Simulation summary

We ran LDA on a neutral La-on-Tl antisite (site 1 of 2) in LaYTl2S4 (P2/m) (32-atom cell) (remark: doubtful: the moment doesn't fit the electron count, so bands are partly filled on this k-mesh) and found that its net spin moment of the cell is 0.894 μB and its largest spin moment on one atom is 0.348 μB.
We ran HSEsol on iron on the titanium site in TiS (P63/mmc) (1 in 18) (remark: doubtful: the cells may be in different spin or electronic states, so their differences needn't come from the stated change) and found that its net spin moment of the cell is 5.215 μB.
When Tl substituting for Cd (site 3 of 5) in Cd5ZnS5Te (P3m1) (1 in 20) is calculated with SCAN0 (remark: doubtful), the net spin moment of the cell is 0.500 μB and the largest spin moment on one atom is 0.133 μB.
We ran PBEsol on V substituting for Si in monoclinic Cu2SiS3 (Cc) (12.5% V) and found that its net spin moment of the cell is 1 μB and its largest spin moment on one atom is 0.957 μB.
When cobalt on the gold site in InAuBa2O4 (P4/mmm) (1 in 4) is calculated with r²SCAN, the net spin moment of the cell is 2 μB and the largest spin moment on one atom is 1.803 μB.
We ran r2SCAN+D3(BJ)-ATM on a neutral hydrogen interstitial in CsH4AlO2F4 (C2/c) (24-atom cell) and found that its net spin moment of the cell is 1 μB and its largest spin moment on one atom is 0.729 μB.
When neutral lithium in an interstitial position in CrTiSr2O6 (Fm-3m) (40-atom cell) is calculated with HSE06, the net spin moment of the cell is 9 μB.
We ran PBEsol on Si substituting for N in La5NO2S4 (P-1) (1 in 4) and found that its net spin moment of the cell is 1 μB and its largest spin moment on one atom is 0.346 μB.